Calculated properties

monoclinic ZrO2 (P21/c), Cl on O's site next to La on Zr's site, charge +2, on the O site with 3 Zr at 2.05 to 2.16 Å, atom: Zr with 6 O at 2.01 to 2.22 Å and 1 Cl at 2.51 Å, 2.4 Å from the defect / HSE06 ΔSCF on r²SCAN geometries (remark: such values missed their lab check, which had only other elements) / Zr 3d core-electron binding energy shift (ΔCEBE) relative to the pristine lattice 0.61 eV